Ta₃W₃Al₂ (R32, #155)
functional: PBEsol
DOS within ~0.2 eV of EF: 0.839 states/eV per atom
Voigt–Reuss–Hill shear modulus: 101.7 GPa
Hill-averaged Young's modulus: 265.1 GPa
elastic stiffness coefficient c11: 354.8 GPa
elastic stiffness coefficient c12: 145.8 GPa
elastic stiffness coefficient c13: 170.2 GPa

AlBN2 (R3m), -1.5% biaxial strain in the (0001) plane
functional: LDA
harmonic average of the effective mass of holes over crystal directions: 0.939 m0
total energy per atom referenced to zero strain: 7.471 meV per atom
mean in-plane stress (negative in compression): -9.975 GPa

HfB2 (P6/mmm), on the lattice of TiB2
functional: r2SCAN
phonon resistivity ρph perpendicular to c at room temperature: 2.802 μΩ-cm
e-ph resistivity at room temperature (I ∥ c): 3.639 μΩ-cm
electron-phonon coupling constant λ: 0.110
mean free path le of conduction electrons at room temperature: 72.00 nm
measured: unstrained HfB2 (hexagonal, P6/mmm): resistivity = 8.8 μΩ cm (298 K)

NbSiAs (P4/nmm, #129)
functional: r2SCAN
DOS within ~0.2 eV of EF: 0.203 states/eV per atom
intraband plasma frequency ωp (isotropic average): 2.033 eV
ab-plane unscreened plasma frequency: 2.111 eV
free-carrier plasma energy in the c direction: 1.865 eV
⟨ρλ⟩ (orientational average): 56.62 10⁻¹⁶ Ω m²
resistivity–mean free path product in the basal plane: 51.23 10⁻¹⁶ Ω m²

LiCd₂P₂ (I4/mmm, #139)
functional: MACE-MPA-0 (machine-learned potential)
formation energy: -0.08 eV atom⁻¹

wurtzite ZnS (P63mc), at 5 GPa
functional: PBEsol
calculated Eg (direct): 2.405 eV
measured: ZnS (2H, P63mc) at ambient pressure: band gap = 3.91 eV (2 K, gap at Gamma)

SnGe₄Pb (I-4m2, #119)
functional: r2SCAN
calculated bandgap: 0.00 eV

LiGaGe (F-43m, #216), on the lattice of LiAlGe
functional: PBEsol
DOS within ~0.2 eV of EF: 0.033 states/eV per atom

rock-salt BaSe, +1% biaxial strain in the (001) plane, other dimensions held
functional: r2SCAN+D4
total energy per atom referenced to zero strain: 2.161 meV per atom
mean in-plane stress (negative in compression): 0.984 GPa

CaZn₅ (P6/mmm, #191)
functional: PBEsol
crystal density: 6.054 g/cm3
average nearest-neighbor distance: 2.656 angstrom
lattice parameter a: 5.293 angstrom
cell length c: 4.149 angstrom
average distance from the Ca site to its 18 nearest neighbors: 3.260 angstrom
measured: a = 5.42 Å (hP6)

KLaS₂ (R-3m, #166), at 4.5 GPa
functional: PBEsol
electron effective mass m*: 0.56 m0

RhCuAl₂ (Fm-3m, #225)
functional: r2SCAN
lowest zone-centre optic mode frequency (negative when imaginary): 139.6 cm^-1
electron-phonon coupling constant λ: 0.506
mean free path le of conduction electrons at room temperature: 9.894 nm